Formula & Symmetry & Functional & Remark & m$_{e}$* [m0] \\
\hline
Cs2ScBiTe4 & P2/m & DFT-LDA & doubtful & 0.69 \\
Cd2Si2PSb3 & C2 & mBEEF & - & 0.08 \\
LiAgAl$_{2}$Te$_{4}$ & I-4, no. 82 & GGA-PBEsol & - & 0.17 \\
Mg$_{2}$ZrO$_{4}$ & C2/m, no. 12 & DFT-LDA & - & 0.74 \\
YScAu$_{2}$O$_{6}$ & P2/m, no. 10 & rMS-RPBEl & - & 3.16 \\
Na$_{2}$AcYSe$_{4}$ & P2/m, no. 10 & r²SCAN & doubtful & 0.54 \\
Sr$_{2}$InO$_{3}$F & P4/nmm, no. 129 & GGA-PBEsol & - & 0.35 \\
Li2BaSrP2 & Imm2 & optB88-vdW & doubtful & 0.43 \\
LiScTe2 & P-3m1 & rSCAN & - & 0.58 \\
CsKSn2O3 & C2 & GGA-PBEsol & - & 0.74 \\
ordered Hf$_{0.5}$Ti$_{1.5}$SiC$_{3}$ & P3m1, no. 156 & GGA-PBEsol & doubtful & 0.71 \\
LiHfIrSi & F-43m, no. 216 & GGA-PBEsol & - & 0.49 \\